Task: estimate the PBEsol+DMFT result for AlCuCo [I4mm, #107] (uniaxially strained by -0.75% along [100]).
Answer: calculated electronic band gap 0.00 eV

Task: estimate the PET-OMat-S (machine-learned potential) result for Cu$_6$ZrY$_2$ [P6/mmm, #191].
Answer: B$_0$ 84 GPa

Task: estimate the PBEsol result for HfIn$_2$Br$_2$I$_4$ [C2/m, #12] ((100)-plane biaxial strain: -1.5%).
Answer: volume per atom 35.0 Å^3/atom

Q: What does GLLB-SC give for wolframite indium orthoniobate ((001)-plane biaxial strain: -1%)?
A: The calculated electronic band gap is 5.86 eV.

Q: What does rVV10 give for bismuth diselenide [P$\bar{1}$, #2]?
A: The volume per atom is 30.7 Å^3/atom.

Task: estimate the PBEsol result for 36H-SiC [P3m1] (-0.5% biaxial strain in the (0001) plane).
Answer: static dielectric constant ε$_0$ 10.6
In experiments on unstrained SiC (phase not stated), the static permittivity is 10 (labelled high frequency).

Q: What does evGW0@PBEsol give for AsS2 [C2/m] (+2% uniaxial strain along [010])?
A: The calculated electronic band gap is 1.40 eV.

Q: What does r²SCAN give for C4H12Cl2CoN20 [P4nc] (at 16 GPa)?
A: The net magnetic moment μ is 0.03 μB per atom.